DFT results

Cu2ZnSiSe4 (Pmn21) by r2SCAN -> one-dimensional r.m.s. amplitude of vibration of copper atoms at 298 K 0.125 Å, one-dimensional r.m.s. amplitude of vibration of zinc atoms at 298 K 0.114 Å, one-dimensional r.m.s. amplitude of vibration of silicon atoms at 298 K 0.088 Å, one-dimensional r.m.s. amplitude of vibration of selenium atoms at 298 K 0.095 Å
LiOsF6 (R-3) by r2SCAN -> one-dimensional r.m.s. amplitude of vibration of lithium atoms at 298 K 0.142 Å, one-dimensional r.m.s. amplitude of vibration of osmium atoms at 298 K 0.106 Å, one-dimensional r.m.s. amplitude of vibration of fluorine atoms at 298 K 0.139 Å
BaNiTeO6 (P312) by r2SCAN+U -> one-dimensional r.m.s. amplitude of vibration of barium atoms at 298 K 0.090 Å, one-dimensional r.m.s. amplitude of vibration of nickel atoms at 298 K 0.066 Å, one-dimensional r.m.s. amplitude of vibration of tellurium atoms at 298 K 0.064 Å, one-dimensional r.m.s. amplitude of vibration of oxygen atoms at 298 K 0.088 Å
Ba2HfO2S2 (I4/mmm) by r2SCAN -> one-dimensional r.m.s. amplitude of vibration of barium atoms at 298 K 0.087 Å, one-dimensional r.m.s. amplitude of vibration of hafnium atoms at 298 K 0.075 Å, one-dimensional r.m.s. amplitude of vibration of oxygen atoms at 298 K 0.091 Å, one-dimensional r.m.s. amplitude of vibration of sulfur atoms at 298 K 0.085 Å
ZrNb2C2 (Immm) by r2SCAN -> one-dimensional r.m.s. amplitude of vibration of zirconium atoms at 298 K 0.061 Å, one-dimensional r.m.s. amplitude of vibration of niobium atoms at 298 K 0.050 Å, one-dimensional r.m.s. amplitude of vibration of carbon atoms at 298 K 0.061 Å
Rb5TlCl6 (C2/m) by r2SCAN+rVV10 -> one-dimensional r.m.s. amplitude of vibration of rubidium atoms at 298 K 0.168 Å, one-dimensional r.m.s. amplitude of vibration of thallium atoms at 298 K 0.175 Å, one-dimensional r.m.s. amplitude of vibration of chlorine atoms at 298 K 0.175 Å
RhAs (Pnma) by r2SCAN -> one-dimensional r.m.s. amplitude of vibration of rhodium atoms at 298 K 0.076 Å, one-dimensional r.m.s. amplitude of vibration of arsenic atoms at 298 K 0.070 Å
Sm(OH)2Cl (Pnma) by r2SCAN -> one-dimensional r.m.s. amplitude of vibration of samarium atoms at 298 K 0.084 Å, one-dimensional r.m.s. amplitude of vibration of oxygen atoms at 298 K 0.093 Å, one-dimensional r.m.s. amplitude of vibration of hydrogen atoms at 298 K 0.165 Å, one-dimensional r.m.s. amplitude of vibration of chlorine atoms at 298 K 0.114 Å
Mg2ZnP2 (P3m1) by r2SCAN -> one-dimensional r.m.s. amplitude of vibration of magnesium atoms at 298 K 0.109 Å, one-dimensional r.m.s. amplitude of vibration of zinc atoms at 298 K 0.107 Å, one-dimensional r.m.s. amplitude of vibration of phosphorus atoms at 298 K 0.089 Å
KAgNpS3 (Cmcm) by r2SCAN -> one-dimensional r.m.s. amplitude of vibration of potassium atoms at 298 K 0.178 Å, one-dimensional r.m.s. amplitude of vibration of silver atoms at 298 K 0.126 Å, one-dimensional r.m.s. amplitude of vibration of neptunium atoms at 298 K 0.089 Å, one-dimensional r.m.s. amplitude of vibration of sulfur atoms at 298 K 0.107 Å
ZnNiF4 (Cmmm) by r2SCAN+U -> one-dimensional r.m.s. amplitude of vibration of zinc atoms at 298 K 0.082 Å, one-dimensional r.m.s. amplitude of vibration of nickel atoms at 298 K 0.075 Å, one-dimensional r.m.s. amplitude of vibration of fluorine atoms at 298 K 0.101 Å
NbV2Al (Fm-3m) by r2SCAN -> one-dimensional r.m.s. amplitude of vibration of niobium atoms at 298 K 0.058 Å, one-dimensional r.m.s. amplitude of vibration of vanadium atoms at 298 K 0.066 Å, one-dimensional r.m.s. amplitude of vibration of aluminum atoms at 298 K 0.070 Å
Ga2Al4O9 (P-3c1) by r2SCAN -> one-dimensional r.m.s. amplitude of vibration of gallium atoms at 298 K 0.055 Å, one-dimensional r.m.s. amplitude of vibration of aluminum atoms at 298 K 0.055 Å, one-dimensional r.m.s. amplitude of vibration of oxygen atoms at 298 K 0.059 Å
Li2Mg2Si4O11 (P-1) by r2SCAN -> one-dimensional r.m.s. amplitude of vibration of lithium atoms at 298 K 0.146 Å, one-dimensional r.m.s. amplitude of vibration of magnesium atoms at 298 K 0.083 Å, one-dimensional r.m.s. amplitude of vibration of silicon atoms at 298 K 0.068 Å, one-dimensional r.m.s. amplitude of vibration of oxygen atoms at 298 K 0.090 Å
PdPtS2 (Pmmm) by r2SCAN -> one-dimensional r.m.s. amplitude of vibration of palladium atoms at 298 K 0.083 Å, one-dimensional r.m.s. amplitude of vibration of platinum atoms at 298 K 0.081 Å, one-dimensional r.m.s. amplitude of vibration of sulfur atoms at 298 K 0.080 Å
InAsO4 (Pnma) by r2SCAN -> one-dimensional r.m.s. amplitude of vibration of indium atoms at 298 K 0.082 Å, one-dimensional r.m.s. amplitude of vibration of arsenic atoms at 298 K 0.071 Å, one-dimensional r.m.s. amplitude of vibration of oxygen atoms at 298 K 0.095 Å
Tb2Cu(SO4)2(OH)4 (P21/c) by r2SCAN -> one-dimensional r.m.s. amplitude of vibration of terbium atoms at 298 K 0.071 Å, one-dimensional r.m.s. amplitude of vibration of copper atoms at 298 K 0.088 Å, one-dimensional r.m.s. amplitude of vibration of hydrogen atoms at 298 K 0.160 Å, one-dimensional r.m.s. amplitude of vibration of sulfur atoms at 298 K 0.077 Å, one-dimensional r.m.s. amplitude of vibration of oxygen atoms at 298 K 0.103 Å
WO2 (P42/mnm) by r2SCAN+U -> one-dimensional r.m.s. amplitude of vibration of tungsten atoms at 298 K 0.051 Å, one-dimensional r.m.s. amplitude of vibration of oxygen atoms at 298 K 0.070 Å
Co2FeF6 (P42/mnm) by r2SCAN+U -> one-dimensional r.m.s. amplitude of vibration of cobalt atoms at 298 K 0.081 Å, one-dimensional r.m.s. amplitude of vibration of iron atoms at 298 K 0.082 Å, one-dimensional r.m.s. amplitude of vibration of fluorine atoms at 298 K 0.109 Å
MnInCr4Se8 (F-43m) by r2SCAN -> one-dimensional r.m.s. amplitude of vibration of manganese atoms at 298 K 0.103 Å, one-dimensional r.m.s. amplitude of vibration of indium atoms at 298 K 0.099 Å, one-dimensional r.m.s. amplitude of vibration of chromium atoms at 298 K 0.092 Å, one-dimensional r.m.s. amplitude of vibration of selenium atoms at 298 K 0.095 Å
HfRuIrAl (F-43m) by r2SCAN -> one-dimensional r.m.s. amplitude of vibration of hafnium atoms at 298 K 0.051 Å, one-dimensional r.m.s. amplitude of vibration of ruthenium atoms at 298 K 0.052 Å, one-dimensional r.m.s. amplitude of vibration of iridium atoms at 298 K 0.051 Å, one-dimensional r.m.s. amplitude of vibration of aluminum atoms at 298 K 0.067 Å
Cs6Cr2O7 (P21/c) by r2SCAN+U -> one-dimensional r.m.s. amplitude of vibration of cesium atoms at 298 K 0.143 Å, one-dimensional r.m.s. amplitude of vibration of chromium atoms at 298 K 0.104 Å, one-dimensional r.m.s. amplitude of vibration of oxygen atoms at 298 K 0.152 Å
BaBe2N2 (I4/mcm) by r2SCAN -> one-dimensional r.m.s. amplitude of vibration of barium atoms at 298 K 0.082 Å, one-dimensional r.m.s. amplitude of vibration of beryllium atoms at 298 K 0.076 Å, one-dimensional r.m.s. amplitude of vibration of nitrogen atoms at 298 K 0.088 Å
sodalite-type Mg4P6N12S by r2SCAN -> one-dimensional r.m.s. amplitude of vibration of magnesium atoms at 298 K 0.076 Å, one-dimensional r.m.s. amplitude of vibration of phosphorus atoms at 298 K 0.054 Å, one-dimensional r.m.s. amplitude of vibration of nitrogen atoms at 298 K 0.069 Å, one-dimensional r.m.s. amplitude of vibration of sulfur atoms at 298 K 0.081 Å